{"compound": "amorphous InGaZnO4 (a-InGaZnO4)", "system": "Ga atom (neighbours O at 1.85, 1.85 and 1.88 Å; nearest metal Ga at 2.78 Å; 1.86 Å from the defect) with the most spin in its sphere at an O vacancy holding one H (charge 0; as H on metal; the missing O was bonded to 1 Ga and 2 Zn; nearest metals Zn at 1.8 Å, Ga at 1.9 Å, Zn at 2.0 Å, Zn at 2.7 Å and Zn at 3.3 Å)", "method": "r²SCAN", "remark": "not checked against measurements; a learned potential made the glass; it may ionize in a larger cell; this method's Ga and In couplings were 30 to 70% too small in two measured radicals; the isotropic part lacks core polarization; this form is never the stable one in HSE06", "isotropic ⁶⁹Ga hyperfine interaction A_iso [MHz]": 2459, "smallest-magnitude principal value of the ⁶⁹Ga hyperfine tensor [MHz]": 2383, "principal ⁶⁹Ga HFCC (middle in magnitude) [MHz]": 2384, "largest-magnitude ⁶⁹Ga A-tensor principal component [MHz]": 2608}